Computed values

formula	system	functional	d_Se-As (new bond, final state) [Å]	d_H-As (new bond, final state) [Å]
clean GaAs(001) with the c(4×4)β reconstruction	reaction H2Se(g) → SeH* + H* (dissociative adsorption) at the two atoms of one dimer (bare As and bare As), central dimer of the block, 1.28 nm² surface cell	r2SCAN+rVV10	2.51	1.51